DFT results

* Li2(N3)Cl [Pmc21, No. 26]: DFT-PBE ΔHf -0.69 eV per atom